r2SCAN+rVV10, for the best-conducting or the mean polarisation run on Li4F3 in R-3m finished: interband onset energy (interband ε₂ = 1, best-conducting or average polarisation) = 11.26 eV, first plasmon energy Ep (best-conducting or mean polarisation) = 3.06 eV
r2SCAN meta-GGA run on AsHS2 in Cc, no. 9 finished: bulk modulus K = 11 GPa
r2SCAN meta-GGA run on cerium uranium oxide CeU3O8 in Cmmm, no. 65, (021) surface plane finished: surface energy per unit area = 0.79 J/m^2
r2SCAN meta-GGA run on calcium niobium oxide Ca2NbO4 in Pbam, no. 55, (101) surface plane finished: ionization potential = 2.19 eV